Computed values

| crystal | space group | method | density ρ [g/cm^3] | energy relative to the most stable decomposition products [meV atom⁻¹] | cohesion energy [eV atom⁻¹] | Fermi-level density of states [per eV per atom] |
|---|---|---|---|---|---|---|
| orthorhombic HfRhP | Pnma | DFT-r2SCAN | 11.57 | -164 | 6.38 | 0.06 |